Calculated properties

[optB86b-vdW] bilayer of GaSe-type Ga2SSe (S-Ga-Ga-Se from the bottom) on ZrS2 in AbC AccA stacking, sites lettered from the bottom, anions in capitals, strained to a common lattice (remark: not checked against measurements; sensitive to the choice of valence shells): interlayer separation measured between the facing planes of atoms = 3.021 Å
[r2SCAN+rVV10] parallel heterobilayer of MgCl2 on PtSe2 with AbC AbC stacking, sites lettered from the bottom, anions in capitals, strained to a common lattice (remark: not checked against measurements): interlayer separation measured between the facing planes of atoms = 3.207 Å, potential step ΔV (upper minus lower vacuum) = 193.7 mV, interlayer shear mode of rigid layers = 16.9 cm⁻¹, layer-breathing mode (LBM) frequency for rigid layers = 32.5 cm⁻¹, interlayer charge transfer (electrons moved from the lower to the upper layer) = -4.77 ×10¹² cm⁻²